{"formula": "Ag3FeV2O8", "sg": "C2/c, monoclinic", "case": "(001)-oriented surface, against: water", "xc": "HSE06, as a correction to r2SCAN+U", "E_vac − E_VBM (HSE06) [eV]": 6.52, "EA (HSE06) [eV]": 3.69}